Computed values

Within DFT-PBEsol, Al3PAs2 (C2) is found to have a volume of 22.0 Å³/atom.
Ti3MoAl2 (Cmmm) was studied in DFT-r2SCAN, where its volume equals 16.0 Å³/atom.
Within PET-MAD-S 1.6+D3(BJ) (machine-learned potential), Cd3HgS2Te2 (P3m1) is found to have a volume of 29.6 Å³/atom.
CsLi2Sb (Pmmn) was studied in PET-MAD-S 1.6 (machine-learned potential), where its volume equals 32.1 Å³/atom.
Within PET-OMat-S (machine-learned potential), Sr4TiCoO8 (Cmmm) is found to have a volume of 13.4 Å³/atom.
Within r2SCAN+rVV10, PbMn2I6 (C2/m) is found to have a volume of 36.8 Å³/atom.
Within EAM (force field), Ta5Fe (P4/mmm) is found to have a volume of 16.6 Å³/atom.
Hf4Ir3RhAs4 (P-43m) was studied in PET-OMat-S+D3(BJ) (machine-learned potential), where its volume equals 18.5 Å³/atom.
Within DFT-HSE06, Na4UO5 (I4/m) is found to have a volume of 13.2 Å³/atom.
Ca2Au10AlGa (P-4m2) was studied in PET-OMAD-S (machine-learned potential), where its volume equals 18.4 Å³/atom.
Li4Ba2As3P (Amm2) was studied in PET-OMAD-S (machine-learned potential), where its volume equals 20.9 Å³/atom.
Mg6CoNiAu4 (I4/mmm) was studied in DFT-r2SCAN (remark: doubtful: the cells may be in different spin or electronic states, so their differences needn't come from the stated change), where its volume equals 16.3 Å³/atom.